DFT results

r2SCAN+U gives TiV2O4 (Cm) an enthalpy of formation of -2.64 eV/atom.

r2SCAN gives Ag2MgO2 (P-1) an atomic volume of 14.4 A^3/atom.

r2SCAN predicts that the (011) surface of CoPd5Si2 (Pmn21) has a specific surface energy of 1.55 J m⁻².

r2SCAN predicts that fcc copper has an enthalpy of formation of 0.00 eV/atom.

r2SCAN predicts that ZrTi2Nb2N5 (R-3m) has an enthalpy of formation of -1.64 eV/atom.

r2SCAN+rVV10 gives SnGeSeS (P2_1/m) an atomic volume of 24.2 A^3/atom.

r2SCAN gives Ba2CuNbO6 (I4_1/amd) a net magnetization of 0.00 μB per atom.

r2SCAN predicts that CuIrO3 (P2_12_12) has a maximum on-site magnetic moment of 0.50 μ_B, a net magnetization of 0.00 T and an abs((N_↑ − N_↓)/(N_↑ + N_↓)) at EF of 0.00 %.

r2SCAN+rVV10 predicts that Ga2TaTe5 (P2_1/m) has an atomic volume of 30.5 A^3/atom.

r2SCAN predicts that La2Fe3Si4 (Cmcm) (non-spin-polarized) has a crystallographic density Dx of 6.04 g/cm^3, a cohesive energy of 4.97 eV/atom and a density of states at the Fermi level of 0.539 per eV per atom.

r2SCAN predicts that a (100)-oriented surface of Rh2WO6 (P4_2/mnm) has a specific surface energy of 1.59 J m⁻².

r2SCAN predicts that Mg2MnWN4 (P21) has an atomic volume of 12.9 A^3/atom.